First-principles data

compound & space group & case & functional & remark & result \\
\hline
CH$_{3}$C(CH$_{3}$)CH$_{3}$ on Ru(10$\bar{1}$1) & - & - & RPBE//rev-vdW-DF2 & the same calculation in rev-vdW-DF2 missed its lab check & formation energy with CH$_{4}$(g) and H$_{2}$(g) as reference states 3.58 eV \\
(101)-oriented α-cristobalite SiO$_{2}$ with a single-silanol surface concentration of 4.9 × 10¹⁴ cm⁻² & - & surface O atom (bonded to Si, and to Hf of the adsorbate; 0.3 Å below the adsorbate-free surface's top heavy atom) beside the adsorbed product of the step O-Hf(C5H5)(NMe2)2* + H → O-Hf(C5H5)(NMe2)* + HNMe2 (earlier: HfCp(NMe2)3 binds at O-H and loses NMe2 as HNMe2), coverage 0.61 per nm² & r2SCAN+rVV10 & the product may have lower forms & internuclear distance of the oxygen-silicon bond 1.60 Å; oxygen–hafnium bond distance to the adsorbate 1.98 Å \\
polar Pca2₁ phase of HfO$_{2}$ with 6.25 cat.% Al and compensating vacancies on 1.56% of O sites & - & (111) film at +2% biaxial strain, one quasi-random Hf30Al2O63 cell, uniform polarization reversal through the tetragonal structure & HSE06 on r2SCAN+rVV10 geometries & the tetragonal structure is distorted & calculated energy gap (at the transition state) 5.50 eV \\
CH$_{3}$CH$_{2}$CH$_{2}$* dissociation to CH$_{3}$CH$_{2}$CH* + H* at the (111) surface of iridium & - & - & rev-vdW-DF2 & not checked against measurements & reaction energy at infinite separation of the adsorbed species -0.23 eV \\
SiCl* dissociation to Cl* and Si* on the Mo(111) surface & - & - & RPBE//rev-vdW-DF2 & no saddle was found on the path & energy barrier of the proposed pathway from the adsorbed reactant 0.00 eV \\
the first intermediate in the aqueous cleavage of the Si-N bond of Si(OH)3-NH2 (a cluster model of silicon nitride) by acid hydrolysis with H3O⁺ & - & 6 further explicit waters, etchant at 1 mol/L, associative path; at this point: adduct & B3LYP-D4/C-PCM & - & Si–N distance to the leaving group 1.934 Å \\
amorphous InGaZnO4 of low density (4.75 g/cm³) & - & Ga atom (bonded to 4 O; 3.21 Å from the defect) at an O vacancy holding one H (charge +1; as H on metal; the missing O was bonded to 2 In and 1 Ga; nearest metals Ga at 1.7 Å, In at 2.0 Å, In at 2.4 Å, Ga at 3.3 Å and Zn at 3.8 Å) & r2SCAN & not checked against measurements; a learned potential made the glass; without the cell's charged background, about 0.2 eV higher per unit of positive charge; with the core hole its sign may differ & initial-state Ga 1s core-level binding energy shift relative to the Ga average in the defect-free film -0.04 eV; ΔE$_{B}$(Ga 1s, initial state) with respect to the same site in the defect-free cell 0.08 eV \\
amorphous SiOCN (hydrogen content 11 at.%, cell composition Si$_{40}$O$_{40}$N$_{18}$C$_{10}$H$_{14}$) & - & one CO molecule & transition-state theory on r2SCAN on r2SCAN+rVV10 geometries & not checked against measurements; the glass is a bond-switching model; for the intact gas, which may also react with the glass; uncertain by an order of magnitude or more; a real film may be far more permeable; in some cells the barrier is only a lower bound for its path & base-10 logarithm of the dilute-gas permeability P in mol/(m s Pa) at 25 °C, median across 5 cells -32.1; base-10 logarithm of the dilute-gas permeability P in mol/(m s Pa) at 200 °C, median across 5 cells -25.8; base-10 logarithm of the dilute-gas permeability P in mol/(m s Pa) at 400 °C, median across 5 cells -22.6 \\
beta-Si$_{3}$N$_{4}$ & P6$_{3}$/m & vanadium incorporated on the Si sublattice & HSE06 & this method missed its lab check & q$_{max}$ (stable charge states) 1 e; q$_{min}$ (lowest stable charge state) -2 e \\
amorphous In2O3 & - & O atom (bonded to 4 In; 3.39 Å from the defect) at interstitial H (charge +1; as a hydroxyl; nearest metals In at 2.5 Å, In at 2.5 Å, In at 2.6 Å, In at 2.7 Å and In at 2.8 Å) & HSE06 on r2SCAN geometries & such values missed their lab check; a learned potential made the glass & nuclear quadrupole coupling constant C_Q of ¹⁷O -2.15 MHz \\
SiH$_{2}$F$_{2}$ on Si-terminated Mo$_{3}$Si(110) & - & - & optB88-vdW//rev-vdW-DF2 & the same calculation in rev-vdW-DF2 missed its lab check on binding energies & harmonic Gibbs free energy of adsorption at 10 Pa and 200 °C -0.06 eV; harmonic Gibbs free energy of adsorption at 10 Pa and 300 °C 0.21 eV; harmonic Gibbs free energy of adsorption at 10 Pa and 400 °C 0.47 eV \\
tetragonal P42/nmc ZrO$_{2}$ with Si substituting 6.25% of the cations & - & clamped to the polar phase's (111) plane at -3% biaxial strain, in its own lowest orientation, one quasi-random Zr30Si2O64 cell & r2SCAN+rVV10 & the tetragonal cell is distorted, and is tetragonal only on average & cell volume per cation 33.31 Å³; average in-plane stress (positive = tensile, negative = compressive) -2.9 GPa \\